Calculated properties

Calculations on a Si atom (in Cl5Si2; bonded to 2 Cl and Si, and to 3 O of the surface) of the adsorbed product of the step O-H* + Si2Cl6 → O-Si(SiCl3)Cl2* + HCl (SiCl3 = trichlorosilyl) on (001)-oriented monoclinic HfO₂ after surface hydroxylation (7.6 × 10¹⁴ OH/cm² in bridging sites) (at a coverage of 0.95/nm²) with PBEsol ΔSCF on r2SCAN+rVV10 geometries (remark: its lab check passed, but had no case like this; the product may have lower forms) yield a binding energy E_b of the silicon 2p3/2 level with respect to the vacuum level of the surface without adsorbates (calibrated to one measured line) of 107.02 eV.
Calculations on a random distribution of silicon vacancies in Si₂V (P6₂22, no. 180) (Mott two-current model, 3.2 in every 100 lattice sites, equivalent to 5% of Si sites, spins initialized ferromagnetically, lattice vibrations neglected, direction-averaged) with LDA + Kubo-Greenwood on PBEsol geometries (remark: spin mixing could raise it; the host has few or slow carriers, so it may be off severalfold) yield a residual resistivity ρ_0 of 127 μΩ cm and a residual electrical resistivity normalized by defect concentration of 40 μΩ cm per % of sites.
With optB88-vdW//rev-vdW-DF2, we obtain for Cu(hfac)(cod) adsorbed on Al-terminated θ-CuAl2(001) precovered with 3.8 C2H5 per nm² (1.83 nm² cell, cod: 1,5-cyclooctadiene, hfac: hexafluoroacetylacetonate) (remark: the same calculation in rev-vdW-DF2 missed its lab check on clean surfaces; the layer rearranges into a higher form than its reference, and a lower one may exist; an adsorbed state may be short-lived; it may split as it lands) an adsorption energy E_ads (negative = bound) of -2.71 eV.
Calculations on substitutional W on the Se site in freestanding 2H-MoSe₂ monolayer with HSE (remark: such sites, shapes and spins missed their lab check) yield a total spin magnetization for charge state 0 of 0.0 Bohr magnetons, a d_NN(W–Mo), q = 0 of 2.40 Å, a Bader partial charge on the W atom, cell charge 0 of 0.56 e, a total spin magnetization for charge state -1 of 1 Bohr magnetons, a d_NN(W–Mo), q = -1 of 2.41 Å and a Bader partial charge on the W atom, cell charge -1 of 0.45 e.
With r2SCAN molecular dynamics, we obtain for the recoil ejection of SiBr from the surface of initially bare Si(100), with buckled dimers (p(2×2)), then modified (added Br: 3.4 per nm²) (kick along the outward normal to the group SiBr as a whole, which has 3 Si-Si bonds to the surface and whose Si lies 2.08 Å below the highest atom, 1.18 nm² cell at 0 K, one trajectory after a recoil of 17.28 eV) an instantaneous restoring force experienced by the SiBr moiety at time 9.41 fs of 3.34 eV/Å, an instantaneous restoring force experienced by the SiBr moiety at time 19.28 fs of 4.50 eV/Å, an instantaneous restoring force experienced by the SiBr moiety at time 29.45 fs of 3.64 eV/Å, an instantaneous restoring force experienced by the SiBr moiety at time 40.01 fs of 2.10 eV/Å, an instantaneous restoring force experienced by the SiBr moiety at time 52.92 fs of 1.76 eV/Å and an instantaneous restoring force experienced by the SiBr moiety at time 64.63 fs of 1.51 eV/Å.
Calculations on polar orthorhombic (Pca21) HfO2 with Ba on 6.25% of the cation sites and compensating vacancies on 3.12% of the O sites ((111) film at +2% biaxial strain, one quasi-random Hf30Ba2O62 cell) with DFT-LDA (remark: not checked against measurements) yield a unit-cell edge length a of 5.218 Å, a cell length b of 5.018 Å and a unit-cell parameter c of 5.094 Å.
Calculations on an O atom (bonded to 4 In; 3.16 Å from the defect) at interstitial H (charge -1; as H on metal; nearest metals In at 1.8 Å, In at 2.0 Å, Zn at 2.5 Å, Zn at 2.7 Å and In at 2.9 Å) in non-crystalline In–Ga–Zn oxide with [In]:[Ga]:[Zn] = 5:1:3 with r²SCAN (remark: such values missed their lab check; a learned potential made the glass; usually not the lowest form at this charge) yield a ¹⁷O C_Q of -1.41 MHz and a η_Q of 0.56.
With ωB97X-D3(BJ), we obtain for the transition state of the gas-phase protolysis Sn(CH3O)2Cl2 + CH3OH → Sn(CH3O)3Cl + HCl (singlet path) a length of the breaking Sn–Cl bond of 2.98 Å, a Mayer bond order of the scissile tin–chlorine bond of 0.32, a length of the breaking H–O bond of 1.36 Å, a Mayer bond order of the scissile hydrogen–oxygen bond of 0.24, a Sn-O distance (forming bond) of 1.99 Å and a Mayer bond order (MBO) of the Sn–O bond being formed of 0.71.